Simulation summary

According to r2SCAN, WMoCr (P3m1, #156) has an unscreened plasma frequency of 5.89 eV, a v_F,rms of 6.65 ×10⁵ m/s, a resistivity–mean free path product (ρλ) of 9.90 ×10⁻¹⁶ Ω m², a minimum plasma frequency of 5.79 eV, a Drude plasma energy (maximum over directions) of 6.09 eV and a resistivity × MFP along the best axis of 9.22 ×10⁻¹⁶ Ω m².
At the r²SCAN+rVV10 level, Ba2YAg3Bi4 (P-4m2, #115) shows an unscreened plasma frequency of 3.41 eV, a v_F,rms of 5.36 ×10⁵ m/s, a resistivity–mean free path product (ρλ) of 31.7 ×10⁻¹⁶ Ω m², a minimum plasma frequency of 1.14 eV, a Drude plasma energy (maximum over directions) of 4.09 eV and a resistivity × MFP along the best axis of 23.9 ×10⁻¹⁶ Ω m².
At the r2SCAN level, HfZrRh6 (P4/mmm, #123) shows an unscreened plasma frequency of 5.61 eV, a v_F,rms of 5.01 ×10⁵ m/s, a resistivity–mean free path product (ρλ) of 8.53 ×10⁻¹⁶ Ω m², a minimum plasma frequency of 5.56 eV, a Drude plasma energy (maximum over directions) of 5.63 eV and a resistivity × MFP along the best axis of 8.37 ×10⁻¹⁶ Ω m².
At the r2SCAN level, Pt5GaP (P4/mmm, #123) shows an unscreened plasma frequency of 2.89 eV, a v_F,rms of 5.92 ×10⁵ m/s, a resistivity–mean free path product (ρλ) of 38.4 ×10⁻¹⁶ Ω m², a minimum plasma frequency of 2.75 eV, a Drude plasma energy (maximum over directions) of 3.16 eV and a resistivity × MFP along the best axis of 32.1 ×10⁻¹⁶ Ω m².